{"compound": "Pca2₁ Hf0.5Zr0.5O2 with 6.25% Mg on cation sites, compensated by vacancies on 3.12% of O sites", "system": "(111) film, biaxial strain ε = 0%, one Hf15Zr15Mg2O62 quasirandom cell, lowest-lying unconstrained +P to −P path found, 32 f.u.", "method": "HSE06 on r²SCAN+rVV10 geometries", "remark": "not checked against measurements", "switching barrier [meV per formula unit]": 24.1}
{"compound": "wurtzite AlN with Zn on 8.33% of the cation sites and Zr on 8.33% of the cation sites", "system": "(0001) film at -1% biaxial strain, one quasi-random Al40Zn4Zr4N48 cell, lowest unconstrained path found for polarization reversal in 48 formula units", "method": "DFT-LDA", "remark": "not checked against measurements", "switching barrier [meV per formula unit]": 88.8}